First-principles data

YMn2Al2C (P4/mmm), neutral aluminum vacancy (V(Al)), 24 atoms/cell by DFT (PBEsol) => density of states within about 0.4 eV of the Fermi level 0.632 states/eV per atom, spin polarisation near the Fermi level -18.89 %, net spin moment of the cell 8.71 μB, largest spin moment on one atom 1.243 μB
BaSr5TiO8 (P1), closely spaced dopants by rigid-ion Morse (force field) => interaction energy of the pair (negative for attraction) -0.089 eV
CuRuBr6 (C2/m) by r²SCAN+D3(BJ) => mean spacing of the layers 5.456 Å
As2SO (P-1) by rVV10 => density 3.882 g/cm³, mean distance to the nearest neighbour 1.993 Å, lattice constant a 5.348 Å, lattice constant b 5.410 Å, lattice constant c 6.455 Å, mean distance from S to its 2 nearest neighbours 2.348 Å
ordered Sc0.5In0.25Al0.25N (P4mm) by r2SCAN meta-GGA => hole mass (harmonic mean over directions) 0.613 m_e
Ti2WTa2C5 (R3m) by HSE06 hybrid DFT => density of states within about 0.4 eV of the Fermi level 0.244 states/eV per atom
Ag8Sn(001) slab (I4/mmm), film thickness 8.1 Å by HSE06 hybrid DFT (remark: doubtful) => work function 4.29 eV
VO2 (I4/m), (101) surface, 8.1 Å film by r2SCAN meta-GGA => surface energy 0.77 J/m²
Rh3CuAl2 (P4/mmm), neutral Rh vacancy (14-fold site), 24-atom cell, from the pure elements by r2SCAN meta-GGA => formation energy 2.20 eV
Zr2Ir6B(111) slab (Fm-3m), film thickness 4.6 Å by DFT (PBEsol) => density of states within about 0.2 eV of the Fermi level 0.734 states/eV per atom
CrCoPt2 (P4/mmm) by r2SCAN meta-GGA (remark: doubtful: the cell isn't fully relaxed) => elastic constant C13 160.3 GPa, elastic constant C33 304.4 GPa, elastic constant C44 125.1 GPa, largest spin moment on one atom 3.122 μB, Poisson's ratio (Hill average) 0.346, longitudinal speed of sound in a polycrystal 4.020 km/s
monoclinic WP2, substitutional bismuth on the phosphorus site (Bi(P)) (6-fold site), site fraction 1/24 by DFT (PBEsol) => substitution energy 3.21 eV
Sn, (110)-oriented film, approx. thickness 8 Å, Bi instead of the outermost Sn by r2SCAN meta-GGA => work function 4.04 eV
C15 LaRh2 (Fd-3m), Au substituting for Rh, 1 in 16 by DFT-LDA (remark: doubtful: it includes the strain energy of another functional's geometry) => substitution energy -0.16 eV
CaIrFeGe2 (I-4m2), (100) surface, 8.1 Å film by HSE06 hybrid DFT (remark: doubtful) => work function 4.00 eV
Mn3Fe (P63/mmc) by r2SCAN meta-GGA => formation energy 0.51 eV per atom
YGe2TaO8 (I-4m2), neutral germanium vacancy (V(Ge)) (site 1 of 2), 36 atoms per supercell, pure elements as reference by r2SCAN meta-GGA => formation energy 10.40 eV
Ag3Ga2AlSe6 (I-4) by r2SCAN meta-GGA => lattice constant a 6.013 Å, lattice constant c 32.90 Å
NiCu3Ag3Zn (Amm2) by r2SCAN meta-GGA => density of states within about 0.4 eV of the Fermi level 0.344 states/eV per atom, energy of mixing from NiCu6Zn and NiAg6Zn in the P4/mmm structure 65.31 meV/atom
CsPb2F5(100) slab (I4/mmm), film thickness 4.7 Å by DFT (PBEsol) (remark: doubtful: the cells may differ in a second way, such as a distortion that only some of them made, so their differences needn't come from the stated change) => theoretical band gap 4.64 eV
A-site-ordered perovskite NaCu3V4O12, substitutional cadmium on the copper site (Cd(Cu)), site fraction 1/6 by r2SCAN meta-GGA (remark: doubtful: the cells may differ in a second way, such as a distortion that only some of them made, so their differences needn't come from the stated change) => substitution energy -0.82 eV
Au5In2Sb2(11-20) slab (P-3m1), film thickness 4.1 Å by r2SCAN meta-GGA => density of states within about 0.2 eV of the Fermi level 0.363 states/eV per atom
U2Fe2Sn (P4/mbm), (100) surface, 7.2 Å film by DFT (PBEsol) => net magnetic moment 0.34 μB per atom
Ca2VO4 (Pbam), (010) surface, 13.7 Å film by DFT (PBEsol) => electron affinity 2.01 eV
CaBiS2Br (C2/m), substitutional oxygen on the sulfur site (O(S)) (4-fold site), site fraction 1/12 by DFT (PBEsol) => substitution energy -1.26 eV
Fe4Co3Ni (R-3m) by DFT (PBEsol) => density of states within about 0.4 eV of the Fermi level 0.992 states/eV per atom, spin polarisation near the Fermi level -67.63 %, largest spin moment on one atom 2.743 μB
PdNiAgIn2 (P3m1) by r2SCAN meta-GGA => lattice constant a 4.374 Å, lattice constant c 5.454 Å, density 9.235 g/cm³, mean distance to the nearest neighbour 2.650 Å, mean distance from Ag to its 11 nearest neighbours 2.878 Å
RhBiS2 (R-3m) by DFT (PBEsol) => density of states within about 0.4 eV of the Fermi level 0.256 states/eV per atom
Ti2Ni (Fd-3m), substitutional vanadium on the titanium site (6-fold site), site fraction 1/16 by r2SCAN meta-GGA => lattice constant a 11.20 Å, mean distance from the doped site to its 6 nearest neighbours 2.422 Å, change in volume per atom -1.245 %
CaAg4P2 (Cmmm), neutral native calcium interstitial (Ca(i)), 35 atoms/cell by BEEF-vdW => density of states within about 0.4 eV of the Fermi level 0.235 states/eV per atom
La3Cu (Imm2) by DFT (PBEsol) (remark: without LO-TO splitting) => highest zone-center phonon frequency 124 cm⁻¹
HfTiSe2Te2 (Cm), sheet, 2 layers by DFT (PBEsol) (remark: doubtful) => work function 5.13 eV